orthorhombic Pd2B (#58) by r2SCAN+rVV10 → density 9.87 g/cm3, formation energy with respect to competing phases -21 meV per atom, cohesion energy 5.34 eV atom⁻¹, density of states at the Fermi level 0.25 per eV per atom [observed: density 9.93 g/cm³ (anti-CaCl2 type, calculated from lattice constants, X-ray)]
NaScO2 (C2/c) by DFT (r2SCAN) → density 3.66 g/cm3, cohesion energy 5.78 eV atom⁻¹
cubic ZrCuAu2 (#225) by DFT (r2SCAN) → density 13.21 g/cm3, formation energy with respect to competing phases 95 meV per atom, cohesion energy 4.50 eV atom⁻¹, density of states at the Fermi level 0.61 per eV per atom
trigonal TlI2 (#164) by r2SCAN+rVV10 → density 6.56 g/cm3, formation energy with respect to competing phases 116 meV per atom, cohesion energy 2.13 eV atom⁻¹, density of states at the Fermi level 0.83 per eV per atom
La3ThN4 (Pm-3m) by DFT (r2SCAN) → density 8.05 g/cm3, formation energy with respect to competing phases 15 meV per atom, cohesion energy 6.20 eV atom⁻¹, density of states at the Fermi level 0.19 per eV per atom
K2SiS3 (C2/m) by DFT (r2SCAN) → density 2.05 g/cm3, formation energy with respect to competing phases -30 meV per atom, cohesion energy 3.84 eV atom⁻¹
2H-cadmium(II) iodide by rev-vdW-DF2 → density 5.63 g/cm3 [observed: density 5.67 g/cm³ (α (C6))]
tetragonal KCu4Se3 (#123) by DFT-PBE → density 5.49 g/cm3, cohesion energy 3.21 eV atom⁻¹, density of states at the Fermi level 0.39 per eV per atom
Mg4TeSe2S (P-4m2) by r2SCAN+rVV10 → density 3.22 g/cm3, formation energy with respect to competing phases 48 meV per atom, cohesion energy 3.65 eV atom⁻¹
monoclinic Li2MgSiO4 (lithium magnesium orthosilicate) (#14) by DFT (r2SCAN) → density 2.59 g/cm3, formation energy with respect to competing phases -20 meV per atom, cohesion energy 5.43 eV atom⁻¹
MoO3 (Ima2) by r2SCAN+rVV10 → density 4.46 g/cm3, formation energy with respect to competing phases 22 meV per atom, cohesion energy 5.71 eV atom⁻¹ [observed: MoO3 (orthorhombic, Pnma): density 4.692 g/cm³, cohesive energy 2136 kJ/mol, or 5.535 eV per atom (atomization energy at 0 K)]
cubic RaPdAs (#198) by DFT (r2SCAN) → density 8.27 g/cm3, formation energy with respect to competing phases -52 meV per atom, cohesion energy 3.77 eV atom⁻¹, density of states at the Fermi level 0.27 per eV per atom
K2TiF6 (P-3m1) by DFT (r2SCAN) → density 3.08 g/cm3, formation energy with respect to competing phases -58 meV per atom, cohesion energy 4.83 eV atom⁻¹ [observed: density 3.012 g/cm³ (relative density)]
rhombohedral Ba6TeO6(O2)3 (#148) by DFT (r2SCAN) → density 5.44 g/cm3, formation energy with respect to competing phases 149 meV per atom, cohesion energy 4.71 eV atom⁻¹
Rb3K5Nb8N16 (Pc) by DFT (r2SCAN) → density 3.98 g/cm3, formation energy with respect to competing phases -1 meV per atom, cohesion energy 5.21 eV atom⁻¹
La2RuI2 (R3m) by optB86b-vdW → density 6.25 g/cm3
Nb7B4C4 (Immm) by DFT (r2SCAN) → density 7.51 g/cm3, formation energy with respect to competing phases -21 meV per atom, cohesion energy 7.44 eV atom⁻¹, density of states at the Fermi level 0.19 per eV per atom
CsTc2P2 (I4/mmm), no spin by DFT-PBE → density 5.64 g/cm3, cohesion energy 4.71 eV atom⁻¹, density of states at the Fermi level 0.90 per eV per atom
tetragonal LaRuSi (#129) by r2SCAN+rVV10 → density 6.98 g/cm3, cohesion energy 6.08 eV atom⁻¹, density of states at the Fermi level 0.731 per eV per atom
monoclinic Ba2LaTaO6 (#14) by DFT (r2SCAN) → density 7.08 g/cm3, formation energy with respect to competing phases -31 meV per atom, cohesion energy 6.68 eV atom⁻¹
rhombohedral YHCl (#166) by r2SCAN+rVV10 → density 3.78 g/cm3, formation energy with respect to competing phases -60 meV per atom, cohesion energy 4.36 eV atom⁻¹, density of states at the Fermi level 0.16 per eV per atom
hexagonal YAgSi (#189) by DFT (r2SCAN) → density 6.22 g/cm3, formation energy with respect to competing phases -41 meV per atom, cohesion energy 4.53 eV atom⁻¹, density of states at the Fermi level 0.13 per eV per atom
orthorhombic BaRhPb (#62) by DFT-PBE → density 9.05 g/cm3, formation energy with respect to competing phases 54 meV per atom, cohesion energy 3.86 eV atom⁻¹, density of states at the Fermi level 0.80 per eV per atom
SrCeTa2O8 (C2) by DFT (r2SCAN) → density 7.56 g/cm3, formation energy with respect to competing phases 75 meV per atom, cohesion energy 7.03 eV atom⁻¹